{"compound": "Mo", "space_group": "Im-3m", "system": "cleavage through a sheet of Ge on Mo sites in the (100) plane, 2.52 Ge per nm² or 1 per 4 primitive cells of the plane, neutral cell, cut between atomic planes 1.58 Å apart", "method": "r²SCAN+rVV10 on r²SCAN geometries", "remark": "the same calculation in r2SCAN missed its lab check; r2SCAN probably overstates the clean faces' magnetism", "E_seg per Ge atom (bulk → relaxed cleavage surface, negative values weaken cohesion) [eV]": -2.02, "relative change in relaxed W_sep vs. the pure crystal [%]": -10.9}